We ran HSE06 ΔSCF on a Sn atom (bonded to 6 O at 2.05 to 2.08 Å; 6.4 Å into the rutile SnO2 from the interface) in a stack of amorphous SiO2 on rutile SnO2(101) (remark: atoms' shifts narrowly missed their lab check; one small model of the interface) and found that its core-level Sn 3d binding-energy shift (relative to the mean line inside the rutile SnO2) is 0.06 eV.
When a pair made of the O vacancy and the Sn vacancy in rutile tin(IV) oxide (charge -2, atom: Sn with 6 O at 1.94 to 2.16 Å, 3.0 Å from the defect) is calculated with PBEsol ΔSCF on r²SCAN geometries (remark: such values missed their lab check, which had only other elements), the Sn 3d core-level shift relative to the perfect crystal is -1.38 eV.
When a pair made of a Sn substitutional on Zn and a Sn substitutional on Zn in wurtzite zinc monoxide in P6_3mc, No. 186 (charge +2, atom: Sn with 4 O at 2.02 to 2.15 Å, part of the defect) is calculated with HSE06 ΔSCF on r²SCAN geometries (remark: such values missed their lab check, which had only other elements), the Sn 3d XPS chemical shift vs. Sn on the Zn site (q = +2) is -1.13 eV.
We ran HSE06 ΔSCF on r²SCAN geometries on a pair made of a substitutional Sn impurity and a H interstitial in diamond cubic elemental silicon in Fd-3m, No. 227 (charge -1, atom: Sn with 4 Si at 2.56 to 2.70 Å, part of the defect) (remark: such values missed their lab check, which had only other elements; one k-point can split like atoms by about 0.3 eV) and found that its Sn 3d XPS chemical shift vs. Sn on the Si site (q = 0) is -0.73 eV.
We ran PBEsol ΔSCF on r²SCAN geometries on Sn on Hf's site next to interstitial O in monoclinic HfO2 in P21/c (charge -2, atom: Sn with 7 O at 2.03 to 2.32 Å, part of the defect) (remark: such values missed their lab check, which had only other elements) and found that its Sn 3d XPS chemical shift vs. Sn on the Hf site (q = 0) is -0.33 eV.
We ran HSE06 ΔSCF on r²SCAN geometries on a pair made of a Sn substitutional on Ga and a N self-interstitial in wurtzite gallium mononitride (charge 0, atom: Sn with 5 N at 2.05 to 2.08 Å, part of the defect) (remark: such values missed their lab check, which had only other elements) and found that its Sn 3d XPS chemical shift vs. Sn on the Ga site (q = +1) is -0.90 eV.
We ran PBEsol ΔSCF on r²SCAN geometries on a pair made of a H interstitial and a H interstitial in alpha-tin(II) oxide (charge +2, atom: Sn with 3 O at 2.11 to 2.22 Å, 2.5 Å from the defect) (remark: such values missed their lab check, which had only other elements) and found that its Sn 3d core-level shift relative to the perfect crystal is 0.44 eV.
When a pair made of a Sn substitutional on In and a Zn antisite on the Ga site in indium gallium zinc oxide in P2/m, No. 10 (Ga and Zn ordered in rows, charge 0, on the In site with 6 O at 2.17 to 2.23 Å, atom: Sn with 6 O at 2.08 to 2.13 Å, part of the defect) is calculated with r²SCAN ΔSCF (remark: such values missed their lab check, which had only other elements), the Sn 3d XPS chemical shift vs. Sn on the Ga site (q = +1) is -0.59 eV, the initial-state contribution to the Sn 3d core-level shift relative to substitutional Sn on the Ga site in charge state +1 is -0.56 eV and the Sn 3d XPS shift due to final-state effects (referenced to tin substituting for gallium in the +1 charge state) is -0.03 eV.
When a pair made of a Sn substitutional on Si and an O self-interstitial in low quartz (silicon(IV) oxide) (charge 0, atom: Sn with 5 O at 1.92 to 2.39 Å, part of the defect) is calculated with r²SCAN ΔSCF (remark: such values missed their lab check, which had only other elements), the Sn 3d XPS chemical shift vs. Sn on the Si site (q = 0) is 0.05 eV, the initial-state contribution to the Sn 3d core-level shift relative to substitutional Sn on the Si site in charge state 0 is 0.10 eV and the Sn 3d XPS shift due to final-state effects (referenced to tin substituting for silicon in the 0 charge state) is -0.05 eV.
We ran PBEsol ΔSCF on r²SCAN geometries on a pair made of a substitutional Sn impurity and a H interstitial in carbon in Fd-3m, No. 227 (charge +1, atom: Sn with 7 C at 1.88 to 2.57 Å, part of the defect) (remark: such values missed their lab check, which had only other elements) and found that its Sn 3d XPS chemical shift vs. Sn on the C site (q = 0) is 1.76 eV.
When a Sn substitutional on Si in beta-trisilicon tetranitride in P6_3/m, No. 176 (charge -2, atom: Sn with 4 N at 2.12 to 2.58 Å, part of the defect) is calculated with PBEsol ΔSCF on r²SCAN geometries (remark: such values missed their lab check, which had only other elements), the Sn 3d XPS chemical shift vs. Sn on the Si site (q = 0) is -2.39 eV.
We ran r²SCAN ΔSCF on a pair made of a Sn substitutional on In and an O self-interstitial in bixbyite diindium trioxide in Ia-3, No. 206 (charge +1, on the In site with 6 O at 2.13 to 2.23 Å, atom: Sn with 6 O at 2.02 to 2.15 Å, part of the defect) (remark: such values missed their lab check, which had only other elements) and found that its Sn 3d XPS chemical shift vs. Sn on the In site (q = +1) is -0.02 eV, its initial-state contribution to the Sn 3d core-level shift relative to substitutional Sn on the In site in charge state +1 is -0.02 eV and its Sn 3d XPS shift due to final-state effects (referenced to tin substituting for indium in the +1 charge state) is 0.00 eV.